Simulation summary

formula & symmetry & system & functional & remark & result \\
\hline
gas-phase dissociation Ru(Me-amd)2(CO)⁺ → Ru(Me-amd)2⁺ + CO & - & Me-amd: N,N'-dimethylacetamidinato & ωB97M-V//ωB97X-D3(BJ) & not checked against measurements; a ground state's spin is unsure & dissociation energy at 0 K 1.24 eV \\
SiH₄ adsorbed on the clean RuO₂(110) surface & - & 0.85 intact molecules per nm² & RPBE & the slab's magnetism is unchecked; at best metastable, as a reacted form is lower in r2SCAN+rVV10 & shortest adsorbate–surface H–Ru distance 1.75 Å \\
monoclinic HfO2 & P21/c & La on Hf's site next to a vacancy of O, charge -2, spin 1/2, on the O site with 3 Hf at a mean 2.08 Å, about C1 symmetry, nucleus: Hf with 6 O at 2.13 to 2.44 Å, with the most spin & r2SCAN on HSE06 geometries & hardly checked against measurements for such a metal; the orbital term is left out, and may be large; the isotropic part lacks core polarization & A_iso(¹⁷⁷Hf) 112 MHz; ¹⁷⁷Hf dipolar HFC A_dip (A∥ = A_iso + 2A_dip) -7.63 MHz \\
fcc Cu Σ3(112)[1-10] symmetric tilt GB with Zn solute & - & Cu-site substitution, solute areal density 6.39 nm⁻² & DFT-r2SCAN & - & shortest Zn-Cu contact 2.52 Å; nearest-neighbor Zn-Zn distance (shortest) 2.53 Å; Bader-analysis charge state of the zinc solute (negative = electrons gained) 0.21 e; grain boundary expansion relative to the clean boundary, measured along the boundary normal 0.13 Å \\
bare ruthenium (0001) substrate & - & loss peak (mostly the antisymmetric C-H stretch of CH3 bonded to Si) in the infrared difference spectrum (after less before, reacting groups only, field normal to the surface, 20 cm-1 line width) of the step Cl* + SiMe3* → SiMe3Cl (earlier: SiMe3Cl dissociates at its bond to Cl), 1.0 nm² per periodic cell & r2SCAN+rVV10 & such values missed their lab check in r2SCAN+rVV10; the product may have lower forms & band position (harmonic approximation) 3084 cm-1 \\
β-Si3N4 & P63/m & B on Si's site next to C on Si's site, charge 0, spin 1/2, about C1 symmetry, nucleus: N with 3 Si at 1.74 to 1.75 Å, 2.76 Å from the atom with the most spin & r2SCAN on HSE06 geometries & in a test radical the isotropic part was over 25% off the all-electron value & isotropic hyperfine parameter A_iso of ¹⁴N 8.31 MHz; ¹⁴N anisotropic hyperfine constant b (A∥ = a + 2b) 4.42 MHz \\
one N2 molecule on free-standing monolayer 1H-MoS2 with one Mo vacancy & - & at the transition state for passing through & r2SCAN+rVV10 & the gas bonds to the opening on its way, and may stay there & highest harmonic vibrational frequency of the guest (sheet fixed) 2212 cm-1; harmonic vib. freq. of the guest (2nd highest, frozen host) 406 cm-1; 3rd highest harmonic normal-mode frequency of the guest with all host atoms frozen 380 cm-1; adsorbate harmonic frequency with the sheet frozen (4th highest mode) 360 cm-1; adsorbate harmonic frequency with the sheet frozen (5th highest mode) 270 cm-1; real wavenumber along the path with the sheet held still 190 cm-1 \\
polar Pca2₁ ZrO₂ containing Gd on 12.5% of cation sites together with compensating O-site vacancies on 3.12% of O sites & - & (111)-oriented film at +2% biaxial strain, single Zr₂₈Gd₄O₆₂ special quasirandom structure & DFT-r2SCAN & not checked against measurements; the polar phase is strongly distorted; a more distorted form of the stress-free polar phase is lower & a 5.346 Å; b lattice parameter 5.169 Å; unit-cell parameter c 5.208 Å \\
isolated neutral Cr–Sn diatomic system & - & lowest-energy state found, ratio of the interatomic potential to the unscreened nuclear repulsion & scalar-relativistic r2SCAN & not checked against measurements & screening function at r = 0.3 Å 0.135; screening function at r = 0.35 Å 0.106; screening function at r = 0.4 Å 0.0846; screening function at r = 0.45 Å 0.0689; screening function at r = 0.5 Å 0.0565; screening function at r = 0.6 Å 0.0368 \\
SiHCl₃(ads) → SiHCl₂(ads) + Cl(ads) on C54-TiSi₂(131) (Si/Ti termination, a < b < c) & - & - & optB88-vdW//rev-vdW-DF2 & not checked against measurements & reaction energy with each species adsorbed separately -2.15 eV \\
ZrO₂:Sn (Pca2₁, Sn on 3.12% of cation sites) & - & σ = 0, single SQS configuration, Zr₃₁SnO₆₄ & HSE06 on r2SCAN+rVV10 geometries & not checked against measurements & calculated E_gap (counting any defect levels) 5.3 eV \\
amorphous InGaZnO₄ quenched at 270 K/ps & - & O atom (bonded to 2 Ga and 2 Zn; 3.60 Å from the defect) at interstitial H (charge -1; as a hydroxyl; nearest metals Zn at 2.5 Å, In at 2.5 Å, In at 2.7 Å, Zn at 2.7 Å and Zn at 2.8 Å) & DFT-r2SCAN & such values missed their lab check; a learned potential made the glass; the structure isn't a minimum in HSE06; it may ionize in a larger cell; metals trap two of the electrons, and in HSE06 such forms are almost never as stable as charge +1; includes a lasting rearrangement of the glass & ¹⁷O quadrupole coupling C_Q (eQV_zz/h) 2.55 MHz; ηQ 0.62 \\
the reaction CH2* → CH* + H* on Ir(111) precovered with 5.8 I per nm² & - & 1.03 nm² cell & rev-vdW-DF2 & this method missed its lab check on clean surfaces' barriers; an adsorbed state may be short-lived; the saddle is mainly another motion than the bond's breaking & barrier height from the adsorbed reactant to the transition state 0.13 eV \\
CH₂CNCH₂(a) → CH₂CNCH(a) + H(a) on the Al-terminated (100) face of RuAl & - & - & r2SCAN+rVV10//rev-vdW-DF2 & not checked against measurements & reaction energy with each species adsorbed separately 1.20 eV \\
dissociative (e,2e) reaction of gas-phase C₂H₅I leading to neutral CH₂ICH₂ and the H⁺ ion & - & parent molecule: iodoethane & B2GP-PLYP-D3(BJ)//ωB97X-D3(BJ) & this method's mean absolute error is over its lab check's limit & thermochemical threshold at 0 K 17.57 eV \\
hydroxylated α-Al₂O₃(0001) (15.3 bridging OH/nm²) & - & band of the bend of OH bonded to two Al (the 3rd highest in wavenumber of 3 such; one mode per cell) at the reacting site after the step O-H* + SiMe3(NMe2) → O-SiMe3* + HNMe2, 1.4 nm² per periodic cell & rev-vdW-DF2 & such values missed their lab check in r2SCAN+rVV10; the product may have lower forms; less sure, as it couples to atoms that were held & band position (harmonic approximation) 767 cm-1 \\